DFT results

When a Zn atom (bonded to 4 O at 1.85 to 2.08 Å) in amorphous InGaZnO4 (cooled at 3 K/ps) (defect-free, quenched sample 7) is calculated with r2SCAN with semicore states (remark: such values missed their lab check; a learned potential made the glass), the C_Q (e²qQ/h) of ⁶⁷Zn is -31.8 MHz.

When a Zn atom (bonded to 4 O; 3.71 Å from the defect) at interstitial H (charge -1; as a hydroxyl; nearest metals Zn at 2.3 Å, Zn at 2.5 Å, In at 2.7 Å, In at 2.9 Å and In at 2.9 Å) in amorphous In-Zn mixed oxide with a molar In-to-Zn ratio of 2:1 is calculated with LAK on r2SCAN geometries (remark: such values missed their lab check; a learned potential made the glass; it may ionize in a larger cell; metals trap two of the electrons, and in HSE06 such forms are almost never as stable as charge +1; includes a lasting rearrangement of the glass; the sign means little, as η is near 1), the C_Q (e²qQ/h) of ⁶⁷Zn is -21.5 MHz.

When a Zn atom (bonded to 4 O; 2.95 Å from the defect) at interstitial H (charge -1; as a hydroxyl; nearest metals Zn at 2.5 Å, Ga at 2.5 Å, In at 2.8 Å, Zn at 2.8 Å and In at 3.0 Å) in amorphous InGaZnO_x (In/Ga/Zn molar ratio 2/2/1) is calculated with r²SCAN (remark: such values missed their lab check; a learned potential made the glass; metals trap two of the electrons, and in HSE06 such forms are almost never as stable as charge +1), the C_Q (e²qQ/h) of ⁶⁷Zn is 13.0 MHz and the ηQ is 0.16.

When a Zn atom (bonded to 5 O; 3.37 Å from the defect) at an O vacancy (charge 0; the missing O was bonded to 1 In, 1 Ga and 2 Zn; nearest metals Ga at 1.4 Å, Zn at 1.4 Å, In at 2.5 Å, Zn at 2.7 Å and Zn at 3.4 Å) in amorphous In-Ga-Zn oxide (In:Ga:Zn = 1:3:2) is calculated with HSE06 on r2SCAN geometries (remark: such values missed their lab check; a learned potential made the glass), the C_Q (e²qQ/h) of ⁶⁷Zn is 25.0 MHz.

When a Zn atom (bonded to 4 O; 2.54 Å from the defect) at interstitial H (charge +1; as a hydroxyl; nearest metals Zn at 2.5 Å, In at 2.7 Å, Ga at 2.8 Å, Ga at 3.0 Å and In at 3.1 Å) in amorphous InGaZnO_x (In/Ga/Zn molar ratio 3/1/2) is calculated with LAK on r2SCAN geometries (remark: such values missed their lab check; a learned potential made the glass; the structure isn't a minimum in HSE06; the sign means little, as η is near 1), the C_Q (e²qQ/h) of ⁶⁷Zn is 22.3 MHz.

We ran LAK on r2SCAN geometries on a Zn atom (bonded to 5 O; 3.86 Å from the defect) at an O vacancy (charge +2; the missing O was bonded to 4 Zn; nearest metals Zn at 2.2 Å, Zn at 2.3 Å, Zn at 2.5 Å, Zn at 2.6 Å and Zn at 2.7 Å) in amorphous In-Ga-Zn oxide (In:Ga:Zn = 1:3:6) (remark: such values missed their lab check; a learned potential made the glass) and found that its C_Q (e²qQ/h) of ⁶⁷Zn is -20.7 MHz.

When a Zn atom (bonded to 4 O at 1.94 to 2.14 Å) in amorphous Ga-Zn oxide (Ga:Zn = 1:2) (defect-free, quenched sample 2) is calculated with r²SCAN (remark: such values missed their lab check; a learned potential made the glass), the C_Q (e²qQ/h) of ⁶⁷Zn is 25.6 MHz and the ηQ is 0.34.

We ran HSE06 on r2SCAN geometries on a Zn atom (neighbours O at 1.92, 1.97 and 2.04 Å; H at 1.67 Å; nearest metal In at 3.07 Å; 1.67 Å from the defect) at an O vacancy holding one H (charge -1; as H on metal; the missing O was bonded to 3 In and 1 Zn; nearest metals Zn at 1.9 Å, In at 2.2 Å, In at 2.6 Å, In at 3.1 Å and Zn at 3.7 Å) in amorphous InGaZnO_x (In/Ga/Zn molar ratio 1/1/2) (remark: such values missed their lab check; a learned potential made the glass; metals trap two of the electrons, and in HSE06 such forms are almost never as stable as charge +1; includes a lasting rearrangement of the glass) and found that its C_Q (e²qQ/h) of ⁶⁷Zn is -16.4 MHz and its ηQ is 0.20.

We ran LAK on r2SCAN geometries on a Zn atom (bonded to 4 O; 3.00 Å from the defect) at an O vacancy holding two H (charge 0; as two H on metals; the missing O was bonded to 4 In; nearest metals In at 2.3 Å, In at 2.6 Å, In at 2.6 Å, In at 2.8 Å and Zn at 3.0 Å) in amorphous In-Zn mixed oxide with a molar In-to-Zn ratio of 1:2 (remark: such values missed their lab check; a learned potential made the glass) and found that its C_Q (e²qQ/h) of ⁶⁷Zn is 17.5 MHz.

When a Zn atom (bonded to 4 O; 3.36 Å from the defect) at interstitial H (charge +1; as a hydroxyl; nearest metals Zn at 2.4 Å, Zn at 2.6 Å, In at 2.7 Å, In at 2.9 Å and Zn at 3.0 Å) in amorphous In-Ga-Zn oxide (In:Ga:Zn = 5:1:6) is calculated with LAK on r2SCAN geometries (remark: such values missed their lab check; a learned potential made the glass), the C_Q (e²qQ/h) of ⁶⁷Zn is 28.1 MHz.

We ran r²SCAN on a Zn atom (bonded to 3 O; 3.84 Å from the defect) at an O vacancy (charge +2; the missing O was bonded to 1 In, 1 Ga and 1 Zn; nearest metals In at 2.3 Å, Zn at 2.5 Å, Ga at 2.7 Å, In at 3.4 Å and In at 3.5 Å) in amorphous In-Ga-Zn oxide (In:Ga:Zn = 1:1:4) (remark: such values missed their lab check; a learned potential made the glass) and found that its C_Q (e²qQ/h) of ⁶⁷Zn is 52.7 MHz and its ηQ is 0.32.

When a Zn atom (neighbours O at 1.96, 2.03 and 2.03 Å; H at 1.65 Å; nearest metal Zn at 2.77 Å; 1.65 Å from the defect) at interstitial H (charge -1; as H on metal; nearest metals Zn at 1.6 Å, Zn at 1.8 Å, Zn at 2.6 Å, Ga at 2.9 Å and Zn at 3.2 Å) in amorphous Ga-Zn mixed oxide with a molar Ga-to-Zn ratio of 1:5 is calculated with HSE06 on r2SCAN geometries (remark: such values missed their lab check; a learned potential made the glass; usually not the lowest form at this charge), the C_Q (e²qQ/h) of ⁶⁷Zn is 19.3 MHz and the ηQ is 0.34.

When a Zn atom (bonded to 4 O at 1.84 to 2.10 Å) in amorphous InGaZnO_x (In/Ga/Zn molar ratio 2/1/3) (defect-free, quenched sample 2) is calculated with r2SCAN with semicore states (remark: such values missed their lab check; a learned potential made the glass), the C_Q (e²qQ/h) of ⁶⁷Zn is -32.8 MHz.

We ran r²SCAN on a Zn atom (neighbours O at 1.91, 2.00, 2.07 and 2.41 Å; H at 1.65 Å; nearest metal Zn at 2.86 Å; 1.65 Å from the defect) at an O vacancy holding one H (charge -1; as H on metal; the missing O was bonded to 4 Zn; nearest metals Zn at 1.3 Å, Zn at 1.7 Å, Zn at 1.7 Å, Zn at 2.8 Å and In at 3.3 Å) in amorphous In-Zn mixed oxide with a molar In-to-Zn ratio of 1:3 (remark: such values missed their lab check; a learned potential made the glass; it may ionize in a larger cell; metals trap two of the electrons, and in HSE06 such forms are almost never as stable as charge +1; includes a lasting rearrangement of the glass) and found that its C_Q (e²qQ/h) of ⁶⁷Zn is 18.2 MHz and its ηQ is 0.57.

When a Zn atom (bonded to 4 O at 1.88 to 2.19 Å) in amorphous InGaZnO_x (In/Ga/Zn molar ratio 1/4/1) (defect-free, quenched sample 2) is calculated with r2SCAN with semicore states (remark: such values missed their lab check; a learned potential made the glass), the C_Q (e²qQ/h) of ⁶⁷Zn is 49.4 MHz.

We ran HSE06 on r2SCAN geometries on a Zn atom (bonded to 4 O; to 5 O without the defect; 2.53 Å from the defect) at an O vacancy holding one H (charge -1; as H on metal; the missing O was bonded to 1 In, 1 Ga and 1 Zn; nearest metals Ga at 1.7 Å, In at 2.1 Å, Zn at 2.5 Å, Ga at 2.9 Å and Ga at 3.1 Å) in amorphous InGaZnO_x (In/Ga/Zn molar ratio 1/2/1) (remark: such values missed their lab check; a learned potential made the glass; it may ionize in a larger cell; metals trap two of the electrons, and in HSE06 such forms are almost never as stable as charge +1) and found that its C_Q (e²qQ/h) of ⁶⁷Zn is -33.5 MHz.

When a Zn atom (bonded to 5 O; to 4 O without the defect; 3.96 Å from the defect) at interstitial H (charge -1; as H on metal; nearest metals In at 2.0 Å, In at 2.1 Å, In at 2.3 Å, Zn at 2.8 Å and Ga at 3.4 Å) in amorphous InGaZnO_x (In/Ga/Zn molar ratio 5/1/3) is calculated with HSE06 on r2SCAN geometries (remark: such values missed their lab check; a learned potential made the glass; usually not the lowest form at this charge), the C_Q (e²qQ/h) of ⁶⁷Zn is -11.4 MHz.

We ran LAK on r2SCAN geometries on a Zn atom (neighbours O at 1.91, 1.92, 1.94 and 2.04 Å; nearest metal Zn at 2.86 Å; 2.08 Å from the defect) at an O vacancy (charge +2; the missing O was bonded to 3 In and 1 Zn; nearest metals Zn at 2.1 Å, In at 2.2 Å, In at 2.8 Å, In at 2.9 Å and Ga at 3.1 Å) in amorphous In-Ga-Zn oxide (In:Ga:Zn = 2:1:1) (remark: such values missed their lab check; a learned potential made the glass; includes a lasting rearrangement of the glass) and found that its C_Q (e²qQ/h) of ⁶⁷Zn is 27.1 MHz and its ηQ is 0.76.

We ran r²SCAN on a Zn atom (neighbours O at 1.91, 1.92 and 1.94 Å; nearest metal Zn at 2.99 Å; 2.37 Å from the defect) at an O vacancy (charge +2; the missing O was bonded to 4 Zn; nearest metals Zn at 2.0 Å, Zn at 2.4 Å, Zn at 2.4 Å, Zn at 2.5 Å and Zn at 3.2 Å) in amorphous In-Zn mixed oxide with a molar In-to-Zn ratio of 1:5 (remark: such values missed their lab check; a learned potential made the glass; includes a lasting rearrangement of the glass) and found that its C_Q (e²qQ/h) of ⁶⁷Zn is 51.9 MHz and its ηQ is 0.11.

When a Zn atom (bonded to 4 O at 1.93 to 2.02 Å) (the lower in coupling of 2 such) in amorphous In-Zn mixed oxide with a molar In-to-Zn ratio of 1:1 (defect-free, quenched sample 1) is calculated with HSE06 on r2SCAN geometries (remark: such values missed their lab check; a learned potential made the glass), the C_Q (e²qQ/h) of ⁶⁷Zn is -17.3 MHz.

We ran HSE06 on r2SCAN geometries on a Zn atom (bonded to 5 O; 2.46 Å from the defect) at interstitial H (charge +1; as a hydroxyl; nearest metals Ga at 2.3 Å, Zn at 2.5 Å, In at 2.5 Å, Ga at 2.6 Å and Zn at 2.9 Å) in amorphous InGaZnO_x (In/Ga/Zn molar ratio 2/1/2) (remark: such values missed their lab check; a learned potential made the glass) and found that its C_Q (e²qQ/h) of ⁶⁷Zn is 19.1 MHz.